DFT results

Formula & Theory & Remark & Result \\
\hline
F-43m GaAs(110) on P41212 SiO2(100) & r2SCAN+rVV10 with HSE06 band edges & - & VBM of GaAs relative to SiO$_2$ 3.43 eV; CBM of GaAs relative to SiO$_2$ -2.81 eV \\
1L-ZrS$_3$ supported on Td-MoTe$_2$ & r2SCAN+rVV10 with HSE06 band edges & this method failed a lab check: a barrier's change between two contacts, against spectra & n-SBH 0.255 eV; p-SBH 1.77 eV \\
Al(001) on MgO(001) (rock salt structure) & r2SCAN+rVV10 with HSE06 band edges & - & n-SBH 3.59 eV \\
cubic BN(110)/cubic Na$_2$S(110) heterostructure, fit 2 & r2SCAN+rVV10 with HSE06 band edges & - & VBM of BN relative to Na$_2$S -0.895 eV; CBM of BN relative to Na$_2$S 1.31 eV \\